{"formula": "Pt8As", "sg": "I4/mmm", "xc": "r2SCAN", "average Bader volume of Pt [Å3]": 15.7, "average Bader volume of As [Å3]": 13.2}
{"formula": "CaYbAsBr", "sg": "R3m", "xc": "HSE06", "theoretical smallest direct gap [eV]": 1.55, "theoretical Eg (with SOC) [eV]": 0.92, "theoretical minimum direct band gap with spin-orbit coupling [eV]": 1.01}
{"formula": "Bi2SnIn6", "sg": "Amm2", "xc": "r²SCAN+rVV10", "resistivity × MFP, worst axis [×10⁻¹⁶ Ω m²]": 19.9}
{"formula": "MnTlBr4", "sg": "P-1", "xc": "HSE06", "theoretical band gap [eV]": 0.92}
{"formula": "Y4N2Te3", "sg": "C2/m", "xc": "r²SCAN+rVV10", "VB1–VB2 splitting [eV]": 0.20}
{"formula": "Mn2CoSe4", "sg": "C2/m", "xc": "r2SCAN", "average QTAIM charge of Co [e]": 0.61, "average QTAIM charge of Mn [e]": 1.16, "average QTAIM charge of Se [e]": -0.73}
{"formula": "CoNi2CuN", "sg": "P4/mmm", "xc": "r2SCAN", "distance between the nearest cobalt and nitrogen atoms [Å]": 1.85, "distance between the nearest nickel and nitrogen atoms [Å]": 1.86, "distance between the nearest nickel and copper atoms [Å]": 2.62}
{"formula": "GaLaBa2Se5", "sg": "P-1", "xc": "r²SCAN+rVV10", "distance between the nearest gallium and selenium atoms [Å]": 2.35, "distance between the nearest lanthanum and selenium atoms [Å]": 2.94, "distance between the nearest barium and selenium atoms [Å]": 3.25}
{"formula": "Sc6SiSe3S2", "sg": "C2/m", "xc": "r2SCAN", "E_form [eV per atom]": -1.79}
{"formula": "K2NaMnBr5", "sg": "Cmc21", "xc": "r²SCAN+U+rVV10", "hole effective mass along b [m0]": 11, "hole effective mass along c [m0]": 14, "hole effective mass along the a axis [m0]": 21}
{"formula": "Fe2Si", "sg": "Cmcm", "xc": "r2SCAN", "bare Drude plasma energy [eV]": 5.55, "minimum principal-axis bare plasma energy ħω_p,min [eV]": 5.30, "lowest-energy plasmon [eV]": 20.71, "−ε1/ε2 at 633 nm": 0.07, "solar absorptance of an opaque sample [%]": 40, "VLT (10 nm film) [%]": 28}
{"formula": "IrSrGeSi2", "sg": "I4mm", "xc": "r2SCAN", "size of the Ge NMR quadrupolar coupling CQ [MHz]": 39.6, "Ge NQR frequency ν_NQR (highest line) [MHz]": 6.60, "principal EFG component Vzz at the Si site [×10²¹ V/m²]": 6.53, "silicon electric field gradient (EFG) asymmetry parameter": 0.10}
{"formula": "NdCe3Cs4S8", "sg": "R-3m", "xc": "r²SCAN+rVV10", "energy above hull (E_hull) [meV per atom]": 2, "theoretical density [g/cm^3]": 4.48, "total magnetic moment without the Nd 4f contribution [μB per formula unit]": 3}
{"formula": "FeRb2O4", "sg": "Pnma", "xc": "r²SCAN+U", "average spin moment per Fe atom including induced moments [μB]": 2}
{"formula": "Cu3SF2", "sg": "Imm2", "xc": "r2SCAN", "distance between the nearest copper and fluorine atoms [Å]": 2.11, "distance between the nearest copper and sulfur atoms [Å]": 2.20}
{"formula": "Al7Au2Mg3", "sg": "R-3m", "xc": "r2SCAN", "rigidity modulus [GPa]": 28.5, "Young's modulus E [GPa]": 76.5, "Poisson's ratio ν": 0.34, "theoretical density [g/cm^3]": 4.98, "bulk modulus (K) [GPa]": 78.8, "universal anisotropic index": 0.84}